C₂HCl₅ (Pnma) (+1.6% uniaxial strain parallel to [001]) was studied in rVV10, where its cell volume per atom equals 20.7 Å³/atom.
Within PBEsol, AgZn2AlSe4 (Pm) is found to have a formation enthalpy of -0.57 eV/atom.
Within rSCAN, Cu₂BiSbS₂Cl₄ (Amm2) (remark: doubtful) is found to have a harmonic mean of the directional hole effective masses of 1.322 m_0.
WV2C (Cmcm) was studied in SCAN, where its reflectance (589 nm) equals 57.59 %, its refractive index at 589 nm equals 3.759, its imaginary refractive index (589 nm) equals 3.579, its refractive index at 193 nm equals 1.770 and its imaginary refractive index (193 nm) equals 2.614.